Simulation summary

* ZrNbB2S in P3m1: r²SCAN shear modulus 142 GPa, Young's modulus of elasticity 345 GPa
* CuTcO4 in Cmcm, temperature: 600, bands: hse06, carriers: holes, doping: 19: strained cells' stresses (r2SCAN+U) P-wave modulus M as provided to AMSET 61 GPa
* Pd3Se4 in C2/m: r2SCAN+rVV10 ΔEf -0.32 eV/atom
* Ti2NbHgB4 in P-6m2, spin-orbit: if heavy: the Boltzmann equation for a metal (r2SCAN, scaled by Ziman's formula, with PBEsol's spin-orbit correction) phonon-limited resistivity at 77 K from the Ziman formula (r2SCAN, including any spin-orbit correction) 1.99 uOhm cm
* FePdP in P4/nmm: r²SCAN crystal density 8.12 g cm⁻³, formation energy ΔEcp relative to the most competing phases 41 meV per atom, cohesion energy 4.44 eV/atom, DOS at EF 0.50 per eV per atom
* MgHfS3 in R3c, temperature: 300: r²SCAN lattice thermal conductivity along the most conductive direction at 300 K (BTE, r2SCAN) 4.35 W m⁻¹ K⁻¹, average lattice thermal conductivity κL at 300 K without isotope scattering (Boltzmann transport equation, r2SCAN) 3.65 W m⁻¹ K⁻¹, fractional four-phonon contribution to the inverse lifetime of heat-carrying phonons at 300 K from Boltzmann transport theory at the r2SCAN level 7.4 %, cutoff MFP giving half of the total lattice thermal conductivity at 300 K by the BTE with the r2SCAN meta-GGA 49.5 nm, aa component of the lattice thermal conductivity tensor at 300 K (BTE with r2SCAN force constants) 3.28 W m⁻¹ K⁻¹, κL along b at 300 K (r2SCAN, phonon BTE) 3.28 W m⁻¹ K⁻¹
* TaBO4 in I41/amd, temperature: 300, grain: 1000: Boltzmann equation in PBEsol average phonon thermal conductivity at 300 K from Boltzmann transport with the PBEsol functional 46.17 W m⁻¹ K⁻¹, lattice thermal conductivity along the least conductive direction at 300 K (BTE, PBEsol) 43.13 W m⁻¹ K⁻¹, lattice thermal conductivity anisotropy κ_max/κ_min at 300 K (PBEsol, BTE) 1.21, average phonon linewidth-to-frequency ratio at 300 K from the Boltzmann transport equation with PBEsol 0.69 %, relative contribution of phonon coherences to the lattice thermal conductivity at 300 K (BTE, PBEsol) 0.77 %, average lattice thermal conductivity for a grain size of 1000 nm at 300 K (BTE, PBEsol) 34.94 W m⁻¹ K⁻¹
* LiZnGeTaN4 in I-4: HSE06, on the structure from r2SCAN, of the electrons alone, at long wavelengths HSE06 birefringence 0.151, HSE06 refractive index 2.327
* Be2GeSiN4 in Pmc21, (120) surface: r²SCAN surface energy γ 2.31 J/m2
* HfMoTe2SeS in P-3m1, temperature: 300, bands: hse06: Boltzmann transport with scattering in proportion to the density of states (r2SCAN's bands fitted to HSE06's, with spin-orbit coupling) thermopower of the undoped material at 300 K with DOS-proportional scattering -148 μV/K
* NaAl4Mo3Re4O27 in Pmc21: r²SCAN cell volume per atom 12.9 Å3/atom
* Ca4SnO5 in I4: HSE computed smallest direct band-gap energy Eg,dir 3.84 eV, bandgap calculated with spin–orbit coupling (SOC) 2.89 eV
* hafnium(IV) telluride in R-3m: r2SCAN+D4 magnetic moment per atom 0.00 μB per atom
* Mg3PN in Pm-3m: r²SCAN cell volume per atom 14.3 Å3/atom
* LiBeSi in P63/mmc: GGA-PBEsol magnetic moment per atom 0.00 μB per atom
* Na7Sr8Mg9 in P-3m1: r2SCAN, harmonic lowest zone-center optical phonon frequency from r2SCAN (imaginary modes shown as negative) 31 cm⁻¹, largest vibrational wavenumber at the Brillouin-zone centre (r2SCAN, LO shift omitted) 219 cm⁻¹, r2SCAN frequency of the softest cell-doubling mode (imaginary shown as negative) 14 cm⁻¹, r2SCAN most negative phonon frequency (0 if no imaginary modes) 0 cm⁻¹, ω_max (r2SCAN) 219 cm⁻¹, r²SCAN mean phonon frequency 114 cm⁻¹